Computed values

LiAg2IrCl8 in P2/m | HSE06 | calculated band gap Eg: 0.00 eV
ordered Ta2.5Nb0.5Sn in P-4m2 | r2SCAN | ε2^inter(3 eV): 17 | ε2^inter(5 eV): 12